Calculated properties

We ran rev-vdW-DF2 on the dissociation of adsorbed CH3CH2CH2 into adsorbed CH3CH2CH and H on Ru(0001) (remark: this method missed its lab check) and found that its activation barrier from the adsorbed reactant is 0.22 eV.

When scandium trialuminide (Al3Sc) (space group Pm-3m, cubic) (ordered fcc (L1_2), tensile axis ∥ [100], σ_ij = 0 except for the axial component) is calculated with RPBE, the true tensile stress (at 1% tensile strain) is 1.63 GPa, the true tensile stress (at 2.5% tensile strain) is 3.93 GPa, the true tensile stress (at 5% tensile strain) is 7.19 GPa, the true tensile stress (at 7.5% tensile strain) is 9.82 GPa, the true tensile stress (at 10% tensile strain) is 11.3 GPa and the true tensile stress (at 12.5% tensile strain) is 12.2 GPa.

We ran ωB97M-V//ωB97X-D3(BJ) on the gas-phase dissociative ionization e⁻ + SnEt2Cl2 → SnEt2Cl⁺ + Cl + 2 e⁻ (remark: not checked against measurements) and found that its thermochemical threshold energy at 0 K is 10.84 eV.

When a pair of neutral F and Ge atoms in vacuum (classical trajectories on the repulsive branch of the lowest potential curve found, at the stated c.m. energy) is calculated with scalar-relativistic ωB97M-V (remark: not checked against measurements), the momentum-transfer cross section (at 100 eV) is 2.53 Å², the momentum-transfer cross section (at 300 eV) is 1.51 Å², the momentum-transfer cross section (at 1000 eV) is 0.711 Å² and the momentum-transfer cross section (at 3000 eV) is 0.322 Å².

When a free-standing (0001) film of 10 cation layers cut from wurtzite (P63mc) AlN (2×2 cell, with 1 × (N³⁻ added on the positive face and N³⁻ taken off on the negative face) per 33 Å² cell) is calculated with r²SCAN+rVV10 (remark: not checked against measurements), the polar displacement in the film's middle as a share of the bulk's (along the bulk's direction) is 99 %, the polar displacement of the cations relative to the anions in the film's middle (in-plane magnitude) is 0.000 Å and the polar displacement of the cations relative to the anions in the film's middle (toward the positive face) is 0.584 Å.

We ran HSE06 on r²SCAN geometries on a Zn atom (bonded to 4 O; 3.37 Å from the defect) at an O vacancy holding two H (charge +2; as one H on metal and a hydroxyl; the missing O was bonded to 2 In, 1 Ga and 1 Zn; nearest metals In at 1.6 Å, Ga at 2.4 Å, In at 2.5 Å, Zn at 2.8 Å and In at 3.7 Å) in a-In–Ga–Zn–O with cation ratio In:Ga:Zn = 4:1:1 (remark: such values missed their lab check; a learned potential made the glass; the sign means little, as η is near 1) and found that its quadrupole coupling C_Q of ⁶⁷Zn is -25.2 MHz.

When trisilylamine adsorbed on amorphous Al2O3 with 7.2 OH per nm² (associative (non-dissociative) adsorption at 0.90 nm⁻²) is calculated with ωB97M-V//r²SCAN+rVV10 (remark: not checked against measurements; one small patch, and a learned potential made the glass; the surface is metastable, as it has a lower form), the adsorption energy (negative if bound) is -0.92 eV.

When the gas-phase reaction La(NEtMe)3 + H2O → La(NEtMe)2(OH) + HNEtMe is calculated with CCSD(T)//ωB97M-V (remark: not checked against measurements; the saddle lies below the separated products; the reactants first form a complex; the barrier from the reactants' complex may be much higher), the activation enthalpy at 298 K (one step, from separated reactants) is -79.4 kJ/mol.